DFT results

| compound | space group | case | functional | remark | engineering strain corresponding to the ideal tensile strength [%] | change in ideal tensile strength relative to the pure host [%] |
|---|---|---|---|---|---|---|
| InP | F-43m | ordered substitutional alloy with B occupying 1/8 of the In sites, neutral In7BP8 supercell, space group F-43m, uniaxial tension along [111], all other stress components relaxed | RPBE | not checked against measurements; the structure may change to another form before the highest stress; earlier instabilities weren't tested | 19.7 | -16.1 |